- K₂SnZn₂Te₄ (space group C2/m): DFT-HSE06 minimum optical phonon frequency ω_min at the Γ point (imaginary modes negative) 39.99 cm⁻¹
- Mg₄RhAu (space group P4/mmm): DFT-r2SCAN volume 17.7 Å³ per atom
- HfTaAl₄ (space group F-43m): DFT-PBEsol volume 16.1 Å³ per atom
- V₂CSi (space group Pmn2₁): optB88-vdW electronic DOS in a window of about ±0.2 eV centered on the Fermi energy 0.527 states/eV per atom
- Cs₅AuI₄ (space group I4/mmm): DFT-PBEsol (remark: without LO-TO splitting) ω_max(Γ) 75 cm⁻¹
- Y4Cu3AgSn2 (space group Cm): GAM (remark: doubtful: it relaxed to a cell whose proportions differ from the given one's by over 8%) E_f -0.28 eV atom⁻¹
- ordered Ga₀.₂In₀.₈P₀.₄As₀.₆ (space group Imm2), +3% isotropic strain within the (001) plane: SOGGA11 volume 27.0 Å³ per atom
- InPOS₃ (space group P1): MACE-MPA-0 (machine-learned potential) E_f -0.76 eV atom⁻¹
- Ru3GeSi2 (space group P4/mmm): PET-MAD-S 1.6 (machine-learned potential) compression modulus 218 GPa
- ordered BeHgSe₀.₅S₁.₅ (space group Pm): DFT-r2SCAN volume 20.2 Å³ per atom
- Cs₂NaRhCl₆ (space group Fm-3m): DFT-r2SCAN minimum optical phonon frequency ω_min at the Γ point (imaginary modes negative) 54.15 cm⁻¹, ε_∞ (isotropic average) 3.161, static refractive index n(0) averaged over directions 1.778, double refraction (n_e − n_o) 0.000
- AuBiO₄ (space group I-4): DFT-HSE06 theoretical electronic band gap 1.84 eV
- VAl₂ (space group P6/mmm): DFT-PBEsol (remark: without LO-TO splitting) ω_max(Γ) 411 cm⁻¹
- Cs2SrMg2S4 (space group C2/m), +1.6% biaxial strain in the (001) plane, other dimensions held: DFT-HSE06 theoretical E_g^dir 3.662 eV, strain energy per atom 3.192 meV per atom, average in-plane stress (tensile positive) 1.028 GPa
- MnAlSi (space group Pnma): DFT-PBEsol theoretical E_g^dir 0.744 eV
- Si₅C₃SnGe (space group Cm): DFT-PBEsol transverse acoustic velocity v_T in polycrystalline form 4.334 km s⁻¹, θ_D from elastic constants 592.3 K
- double perovskite Sr₂AlNbO₆: DFT-HSE06 theoretical E_g^dir 4.612 eV
- Rb₃OI (space group Pm-3m): DFT (LDA) electron band mass 0.25 mₑ
- Y₃H₃I₂ClBr₃ (space group Cm), at the lattice parameters of Ac₃H₃I₂ClBr₃: PET-OMat-S+D3(BJ) (machine-learned potential) (remark: without LO-TO splitting) ω_max(Γ) 1016 cm⁻¹
- Ti₂NbCN₂ (space group Imm2): DFT-HSE06 volume 10.0 Å³ per atom
- Ti₂PtLiIn₂ (space group P-6m2): DFT-HSE06 volume 17.3 Å³ per atom
- TiGe3O8 (space group C222): DFT-r2SCAN transverse acoustic velocity v_T in polycrystalline form 4.065 km s⁻¹, θ_D from elastic constants 614.5 K
- CuAg (space group Pmmn): r2SCAN+D3(BJ) (remark: doubtful: it includes the strain energy of another functional's geometry) E_f 0.14 eV atom⁻¹
- Y₄NS₃ (space group Cmmm): DFT-PBEsol electron-phonon resistivity at 300 K 30.3 μΩ-cm
- Bi₂OS₂ (space group P4/nmm), +1% isotropic strain within the (001) plane: HSE06+D3 minimum optical phonon frequency ω_min at the Γ point (imaginary modes negative) -59.57 cm⁻¹
- h-BN (space group P6₃/mmc), shear strain of +2.4% between the [11-20] and [0001] directions: DFT (LDA) minimum optical phonon frequency ω_min at the Γ point (imaginary modes negative) 51.98 cm⁻¹
- Ga4As2BiP (space group I-4), -0.8% biaxial strain in the (110) plane: PET-OMat-S (machine-learned potential) strain energy per atom 1.155 meV per atom, average in-plane stress (tensile positive) -0.955 GPa
- ordered Hg₀.₄Zn₀.₆S (space group R3m): DFT-PBEsol minimum optical phonon frequency ω_min at the Γ point (imaginary modes negative) 22.94 cm⁻¹
- HfNbTa₂Ge₂ (space group Cmcm), external pressure of 10 GPa: DFT-r2SCAN electronic DOS in a window of about ±0.4 eV centered on the Fermi energy 0.390 states/eV per atom
- TlKHgTe (space group F-43m): MS-B86bl electron band mass 0.33 mₑ
- Sc₂AuAl₃ (space group Pmm2): DFT-r2SCAN E_f -0.65 eV atom⁻¹
- Mo₂SnP (space group Pmn2₁): DFT-PBEsol (remark: without LO-TO splitting) ω_max(Γ) 398 cm⁻¹